Computed values

MACE-MPA-0 (machine-learned potential) run on Be2SnPbPAs3 (space group P1, No. 1) finished: Voigt–Reuss–Hill shear modulus = 31.41 GPa, aggregate Young's modulus Y (VRH) = 81.63 GPa, frequency of the highest optical mode at Γ in the computed cell = 549.1 cm-1, excess enthalpy over a mechanical mixture of C2 Be2Sn2PAs3 and C2 Be2Pb2PAs3 = -5.744 meV per atom, Poisson's ratio (Hill) = 0.299, longitudinal sound speed in the polycrystalline material = 4.446 km s⁻¹